PBEsol predicts that Ir replacing Ni (site 1 of 2) in Ni<sub>4</sub>ZnO<sub>8</sub> (space group R-3m) (1 of 8 replaced) (remark: not the ground state; doubtful: the cells may differ in a second way, such as a distortion that only some of them made, so their differences needn't come from the stated change) has a DOS near E<sub>F</sub> (about ±0.4 eV) of 0.473 states/eV per atom and a spin polarization ratio near the Fermi energy of 16.98 %.